Simulation summary

When an F atom (in F3Si; bonded to Si, and to Hf of the surface) of reacted SiF4 (split into F3Si (on Hf and O) and F (on Hf)) on fluorinated (001) surface of monoclinic HfO2 with a bridging F coverage of 7.6 nm⁻² (surface concentration Γ = 0.95 nm⁻²) is calculated with PBEsol ΔSCF on r²SCAN+rVV10 geometries (remark: its lab check passed, but had no case like this; one of several forms of this termination; the surface is metastable, as it has a lower form; other products may be lower), the F 1s binding energy (referenced to the vacuum level of the adsorbate-free surface, calibrated to one measured line) is 693.60 eV.